Computed values

bare (001) surface of monoclinic HfO$_2$, surface O atom (bonded to H and Hf; 0.5 Å above the adsorbate-free surface's top heavy atom) beside reacted EtOH (split into C2H5O (on Hf) and H (on O)), surface concentration Γ = 0.95 nm⁻² by r2SCAN ΔSCF on r2SCAN+rVV10 geometries (remark: its lab check passed, but had no case like this; the surface is metastable, as it has a lower form; other products may be lower) → O 1s core-level binding energy (CLBE, from the surface's pre-adsorption vacuum level, aligned to one measured peak) 536.69 eV, oxygen 1s core-electron binding energy shift (ΔCEBE) from the same level in the substrate 0.64 eV, initial-state term of ΔE$_B$(O 1s) relative to the substrate line -0.33 eV, O 1s core-level shift from the substrate line (final-state part only) 0.97 eV
amorphous InGaZnO4 with 6.9 OH per nm², surface O atom (bonded to H and 2 Zn, and to Ga of the adsorbate; donating an H bond to Cl; 0.8 Å below the adsorbate-free surface's top heavy atom) beside reacted GaCl3 (split into Cl2Ga (on O) and Cl (on Zn)), coverage 0.86 per nm² by PBEsol ΔSCF on r2SCAN+rVV10 geometries (remark: its lab check passed, but had no case like this; one small patch, and a learned potential made the glass; the surface is metastable, as it has a lower form; other products may be lower) → O 1s core-level binding energy (CLBE, from the surface's pre-adsorption vacuum level, aligned to one measured peak) 537.12 eV, oxygen 1s core-electron binding energy shift (ΔCEBE) from the same level in the substrate 2.48 eV
hydroxylated monoclinic ZrO2(-111), with 4.5 bridging OH per nm², surface O atom (bonded to H, and to Cl of the adsorbate; donating an H bond to O; 1.2 Å above the adsorbate-free surface's top heavy atom) beside reacted Cl2 (split into Cl (on Zr) and ClHO (with OH from the slab, on Zr)), coverage 0.75 per nm² by PBEsol ΔSCF on r2SCAN+rVV10 geometries (remark: its lab check passed, but had no case like this; other products may be lower; less sure, as electrons probably drifted into a level that the hole pulls down) → O 1s core-level binding energy (CLBE, from the surface's pre-adsorption vacuum level, aligned to one measured peak) 537.06 eV, oxygen 1s core-electron binding energy shift (ΔCEBE) from the same level in the substrate 2.23 eV
SiO$_2$ (amorphous, Si-CH$_3$ coverage 4.1 nm⁻²), O atom (in OH; bonded to H, and to Si of the surface; donating an H bond to O) of reacted H2O2 (split into OH (on Si) and CH4O (with CH3 from the slab, with no bond to the surface)), surface concentration Γ = 0.69 nm⁻² by r2SCAN ΔSCF on r2SCAN+rVV10 geometries (remark: its lab check passed, but had no case like this; one small patch, and a learned potential made the glass; other products may be lower) → O 1s core-level binding energy (CLBE, from the surface's pre-adsorption vacuum level, aligned to one measured peak) 536.98 eV, oxygen 1s core-electron binding energy shift (ΔCEBE) from the same level in the substrate -0.36 eV, initial-state term of ΔE$_B$(O 1s) relative to the substrate line -0.89 eV, O 1s core-level shift from the substrate line (final-state part only) 0.53 eV
O-enriched TiN(001)/monoclinic HfO$_2$(010)/TiN(001) heterostructure (O excess of 3.7 nm⁻²), added O atom (bonded to 5 Ti at 2.05 to 2.29 Å; 2.3 Å into the electrode from the electrode's outer plane) at interstitial O (2.3 Å into the electrode from the electrode's outer plane) in a stack by PBEsol ΔSCF on r2SCAN geometries (remark: atoms' shifts narrowly missed their lab check; one small model of the interface; includes a wider rearrangement of the stack; atoms move off their sites) → O 1s XPS peak position in binding energy (E$_F$ = 0, calibrated to one measured peak) 530.75 eV
bare Ru(0001), O atom (bonded to C, and to Ru of the surface; one of 3 alike) of intact adsorbed tricarbonyl(1,3-cyclohexadiene)ruthenium, coverage 0.99 per nm² by PBEsol ΔSCF on r2SCAN+rVV10 geometries (remark: its lab check passed, but had no case like this; at best metastable, as a reacted form is lower) → BE(O 1s) relative to the Fermi edge with single-line experimental calibration 531.03 eV
amorphous Al$_2$O$_3$ surface at a coverage of 7.2 OH per nm², O atom (bonded to C, and to Al of the surface) of intact adsorbed EtCOOH, surface concentration Γ = 0.90 nm⁻² by PBEsol ΔSCF on r2SCAN+rVV10 geometries (remark: one small patch, and a learned potential made the glass; the surface is metastable, as it has a lower form) → O 1s core-level binding energy (CLBE, from the surface's pre-adsorption vacuum level, aligned to one measured peak) 538.10 eV, oxygen 1s core-electron binding energy shift (ΔCEBE) from the same level in the substrate 2.06 eV
hydroxylated MgO(111) substrate with 13.1 × 10¹⁴ bridging OH groups/cm², surface O atom (bonded to 3 Mg, and to Hf of the adsorbate; 0.1 Å above the adsorbate-free surface's top heavy atom) beside the adsorbed product of the step O-H* + HfCl4 → O-HfCl3* + HCl, surface concentration Γ = 1.09 nm⁻² by HSE06 ΔSCF on r2SCAN+rVV10 geometries (remark: its lab check passed, but had no case like this; the product may have lower forms) → O 1s core-level binding energy (CLBE, from the surface's pre-adsorption vacuum level, aligned to one measured peak) 532.46 eV, oxygen 1s core-electron binding energy shift (ΔCEBE) from the same level in the substrate 0.37 eV
p(2×2)-O/Ir(111) (0.25 ML, fcc hollow), O atom (in CO; bonded to C; one of 2 alike) of reacted W(CO)6 (split into C4O4W (on Ir and O) and 2 × CO (on Ir)), surface concentration Γ = 0.98 nm⁻² by RPBE ΔSCF on r2SCAN+rVV10 geometries (remark: its lab check passed, but had no case like this; other products may be lower) → BE(O 1s) relative to the Fermi edge with single-line experimental calibration 531.98 eV
clean TiN(100) surface, O atom (bonded to C; 6.2 Å above the adsorbate-free surface's top heavy atom) of intact adsorbed Mo(CO)6, surface concentration Γ = 0.86 nm⁻² by PBEsol ΔSCF on r2SCAN+rVV10 geometries (remark: its lab check passed, but had no case like this; a charge-transfer final state, so the main line may lie higher) → BE(O 1s) relative to the Fermi edge with single-line experimental calibration 533.21 eV
β-Si3N4(0001) with 6.0 F and 6.0 NH per nm², O atom (in C4H12HfO4; bonded to C and Hf; accepting an H bond from N) of reacted Hf(OMe)4 (turned into C4H12FHfO4 (with F from the slab, on Si)), surface concentration Γ = 0.67 nm⁻² by HSE06 ΔSCF on r2SCAN+rVV10 geometries (remark: its lab check passed, but had no case like this; other products may be lower) → O 1s core-level binding energy (CLBE, from the surface's pre-adsorption vacuum level, aligned to one measured peak) 536.51 eV
(100)-oriented Si$_{0.5}$Ge$_{0.5}$ with a bare surface (tilted dimers, p(2×2) superstructure), O atom (bonded to C, and to Si of the surface) of intact adsorbed hexafluoroacetylacetone (enol), surface concentration Γ = 0.82 nm⁻² by HSE06 ΔSCF on r2SCAN+rVV10 geometries (remark: its lab check passed, but had no case like this; one random arrangement of the alloy) → O 1s core-level binding energy (CLBE, from the surface's pre-adsorption vacuum level, aligned to one measured peak) 537.25 eV